GaMnCu2 (Fm-3m, cubic); r²SCAN; density ρ: 8.09 g cm⁻³; energy above the convex hull of competing phases: 25 meV/atom; atomization energy per atom: 3.60 eV/atom; density of states at the Fermi energy: 0.31 per eV per atom
PbF3 (R-3, rhombohedral); r²SCAN; density ρ: 7.92 g cm⁻³; energy above the convex hull of competing phases: 29 meV/atom; atomization energy per atom: 3.65 eV/atom
MnK2Se2 (Ibam, orthorhombic); r2SCAN+rVV10; density ρ: 3.30 g cm⁻³; energy above the convex hull of competing phases: -37 meV/atom; atomization energy per atom: 3.43 eV/atom
Co8Mn5Ge3 (Pm-3m, cubic); r²SCAN; density ρ: 8.71 g cm⁻³; atomization energy per atom: 4.33 eV/atom; density of states at the Fermi energy: 0.35 per eV per atom
NiBaO2 (P2_1/m, monoclinic); r2SCAN+U; density ρ: 5.74 g cm⁻³
NaCrF4 (C2); r2SCAN+U; density ρ: 3.40 g cm⁻³
YCs3F6 (P2_1/c, monoclinic); r²SCAN; density ρ: 4.19 g cm⁻³; atomization energy per atom: 4.71 eV/atom
ZnSr9O10 (C2/m, monoclinic), spin-paired calculation; r2SCAN+U; density ρ: 4.89 g cm⁻³
CdCu2O4 (P2/c, monoclinic); r2SCAN+rVV10; density ρ: 5.99 g cm⁻³; energy above the convex hull of competing phases: 124 meV/atom; atomization energy per atom: 3.80 eV/atom
elpasolite Cs2LiLaCl6 (Fm-3m); r2SCAN+rVV10; density ρ: 3.47 g cm⁻³; energy above the convex hull of competing phases: 14 meV/atom; atomization energy per atom: 4.06 eV/atom; vs measured: Cs2LiLaCl6 (elpasolite, Fm-3m): density = 3.3 g/cm³ (single crystal, Ce-doped)
La3Cr2N6 (I4/mmm); r²SCAN; density ρ: 6.77 g cm⁻³; atomization energy per atom: 5.51 eV/atom; density of states at the Fermi energy: 0.37 per eV per atom
SrAgGe3 (I4mm); r²SCAN; density ρ: 6.25 g cm⁻³; energy above the convex hull of competing phases: 77 meV/atom; atomization energy per atom: 3.54 eV/atom; density of states at the Fermi energy: 0.27 per eV per atom
BiSrO2Cl (Cmmm, orthorhombic); r²SCAN; density ρ: 5.90 g cm⁻³; energy above the convex hull of competing phases: 31 meV/atom; atomization energy per atom: 4.41 eV/atom
lithium metagermanate (Cmc2_1, orthorhombic); LDA; density ρ: 3.69 g cm⁻³; vs measured: density = 3.53 g/cm³ (294 K)
AuBiBr6 (P-1, triclinic); r2SCAN+rVV10; density ρ: 5.93 g cm⁻³; energy above the convex hull of competing phases: 15 meV/atom; atomization energy per atom: 2.40 eV/atom
cubic HfCaF6; r²SCAN; density ρ: 3.60 g cm⁻³; energy above the convex hull of competing phases: 27 meV/atom; atomization energy per atom: 5.86 eV/atom
Cu2KO4 (C2/m, monoclinic); r2SCAN+rVV10; density ρ: 3.74 g cm⁻³; energy above the convex hull of competing phases: 131 meV/atom; atomization energy per atom: 3.70 eV/atom; density of states at the Fermi energy: 0.38 per eV per atom
PuSrF6 (Fm-3m, cubic); r²SCAN; density ρ: 3.89 g cm⁻³; atomization energy per atom: 5.22 eV/atom
C3N (C2/m, monoclinic); r2SCAN+rVV10; density ρ: 2.54 g cm⁻³; energy above the convex hull of competing phases: 222 meV/atom; atomization energy per atom: 6.77 eV/atom; density of states at the Fermi energy: 0.02 per eV per atom
Be2CoO3 (Cmc21); r2SCAN+U; density ρ: 4.20 g cm⁻³
ThSc2EuO6 (Pmn2_1, orthorhombic); r²SCAN; density ρ: 7.19 g cm⁻³; energy above the convex hull of competing phases: 44 meV/atom; atomization energy per atom: 7.09 eV/atom
InAuTe2 (I-42m, tetragonal); r2SCAN+rVV10; density ρ: 7.05 g cm⁻³; atomization energy per atom: 3.14 eV/atom
Li3Ni2RuO6 (C2); r2SCAN+U; density ρ: 5.27 g cm⁻³
PrPt2B (P6222); PBE; density ρ: 12.77 g cm⁻³; energy above the convex hull of competing phases: -59 meV/atom; density of states at the Fermi energy: 0.27 per eV per atom